{"formula": "amorphous phase of In-Ga-Zn-O with 1:3:2 cation stoichiometry", "case": "O atom (bonded to 2 Ga and 1 Zn; 2.56 Å from the defect) at an O vacancy holding one H (charge -1; as H on metal; the missing O was bonded to 1 Ga and 3 Zn; nearest metals Ga at 1.6 Å, Zn at 1.6 Å, Ga at 2.0 Å, Ga at 3.2 Å and Ga at 3.3 Å)", "xc": "r²SCAN", "remark": "such values missed their lab check; a learned potential made the glass; it may ionize in a larger cell; metals trap two of the electrons, and in HSE06 such forms are almost never as stable as charge +1", "¹⁷O quadrupolar coupling constant C_Q [MHz]": 4.11, "asymmetry parameter η of the electric field gradient tensor": 0.44}
{"formula": "a-InGaZnO4 (low density, 5.53 g/cc)", "case": "O atom (bonded to 2 Ga and 1 Zn; 2.98 Å from the defect) at an O vacancy (charge +2; the missing O was bonded to 1 In and 3 Zn; nearest metals Zn at 2.1 Å, In at 2.2 Å, Zn at 2.7 Å, Zn at 2.8 Å and Ga at 3.3 Å)", "xc": "r²SCAN", "remark": "such values missed their lab check; a learned potential made the glass; the sign means little, as η is near 1", "¹⁷O quadrupolar coupling constant C_Q [MHz]": 3.77, "asymmetry parameter η of the electric field gradient tensor": 0.97}
{"formula": "amorphous Ga-Zn-O with Ga:Zn = 1:5", "case": "O atom (bonded to 1 Ga and 2 Zn; 2.90 Å from the defect) at an O vacancy (charge +2; the missing O was bonded to 4 Zn; nearest metals Zn at 1.9 Å, Zn at 2.4 Å, Zn at 2.7 Å, Zn at 2.8 Å and Ga at 3.1 Å)", "xc": "r²SCAN", "remark": "such values missed their lab check; a learned potential made the glass; includes a lasting rearrangement of the glass", "¹⁷O quadrupolar coupling constant C_Q [MHz]": 4.62, "asymmetry parameter η of the electric field gradient tensor": 0.55}
{"formula": "amorphous Ga2O3 (a-Ga2O3)", "case": "O atom (bonded to 3 Ga at 1.85 to 2.01 Å) (the lower in coupling of 2 such), defect-free, quenched sample 4", "xc": "r²SCAN", "remark": "such values missed their lab check; a learned potential made the glass", "¹⁷O quadrupolar coupling constant C_Q [MHz]": -2.99, "asymmetry parameter η of the electric field gradient tensor": 0.83}
{"formula": "amorphous phase of In-Ga-Zn-O with 3:1:1 cation stoichiometry", "case": "O atom (bonded to 2 In and 1 Zn at 1.95 to 2.12 Å), defect-free, quenched sample 4", "xc": "r²SCAN", "remark": "such values missed their lab check; a learned potential made the glass", "¹⁷O quadrupolar coupling constant C_Q [MHz]": 5.05, "asymmetry parameter η of the electric field gradient tensor": 0.60}
{"formula": "amorphous In-Zn-O with In:Zn = 1:3", "case": "O atom (bonded to 1 In and 3 Zn; 3.96 Å from the defect) at interstitial H (charge -1; as H on metal; nearest metals Zn at 1.6 Å, Zn at 1.9 Å, In at 2.7 Å, Zn at 2.9 Å and Zn at 2.9 Å)", "xc": "r²SCAN", "remark": "such values missed their lab check; a learned potential made the glass; usually not the lowest form at this charge; includes a lasting rearrangement of the glass", "¹⁷O quadrupolar coupling constant C_Q [MHz]": -0.83, "asymmetry parameter η of the electric field gradient tensor": 0.80}
{"formula": "amorphous phase of In-Ga-Zn-O with 4:1:1 cation stoichiometry", "case": "O atom (of a hydroxyl; neighbours In at 2.20 Å (which has 6 O), Zn at 2.23 Å (4 O), In at 2.33 Å (6 O); H at 0.974 Å; 0.97 Å from the defect) at interstitial H (charge +1; as a hydroxyl; nearest metals In at 2.6 Å, Zn at 2.6 Å, In at 2.7 Å, In at 2.8 Å and Ga at 3.2 Å)", "xc": "HSE06 on r²SCAN geometries", "remark": "such values missed their lab check; a learned potential made the glass", "¹⁷O quadrupolar coupling constant C_Q [MHz]": -5.84, "asymmetry parameter η of the electric field gradient tensor": 0.18}
{"formula": "amorphous phase of In-Ga-Zn-O with 1:1:4 cation stoichiometry", "case": "O atom (bonded to 1 In and 3 Zn; 3.34 Å from the defect) at an O vacancy (charge +2; the missing O was bonded to 1 In and 3 Zn; nearest metals Zn at 2.4 Å, Zn at 2.4 Å, Zn at 2.4 Å, In at 2.6 Å and Zn at 3.1 Å)", "xc": "HSE06 on r²SCAN geometries", "remark": "such values missed their lab check; a learned potential made the glass; includes a lasting rearrangement of the glass", "¹⁷O quadrupolar coupling constant C_Q [MHz]": -2.70}